PaOI3(001) in C2/m | r2SCAN+rVV10 | surface energy 0.1 J/m2
Ga2GeS2(10-10) in P-3m1 | r2SCAN+D4 | surface energy 0.8 J/m2
WNbY5O12(11-2) in C2 | r²SCAN | surface energy 1.1 J/m2
Mo2La2O9 in P-1 | r2SCAN+U | shear modulus 42 GPa | Young's modulus 109 GPa